Computed values

MgCa4TeS4 (Immm, no. 71) by r2SCAN → mass density 3.068 g/cm^3, average nearest-neighbor distance 2.834 Å, unit-cell edge length a 4.082 Å, cell length b 5.727 Å, length of lattice vector c 20.39 Å, average distance between S and its 6 nearest neighbours 2.857 Å
Ag4NbHf3Ge8 (I4mm, no. 107) by r2SCAN → mass density 9.733 g/cm^3, average nearest-neighbor distance 2.726 Å, unit-cell edge length a 5.388 Å, length of lattice vector c 19.29 Å, average distance between Hf and its 12 nearest neighbours 2.984 Å, average distance between Nb and its 12 nearest neighbours 2.975 Å
Au2RbCsS4 (P4/m, no. 83) by HSE06 → mass density 5.349 g/cm^3, average nearest-neighbor distance 2.655 Å, unit-cell edge length a 8.035 Å, length of lattice vector c 3.560 Å, average distance between Rb and its 14 nearest neighbours 3.676 Å, average distance between Cs and its 14 nearest neighbours 3.746 Å
Fe3MgO4 (Pm-3m, no. 221) by r2SCAN → mass density 5.502 g/cm^3, average nearest-neighbor distance 2.129 Å, unit-cell edge length a 4.258 Å, average distance between Fe and its 6 nearest neighbours 2.129 Å, average distance between Mg and its 6 nearest neighbours 2.129 Å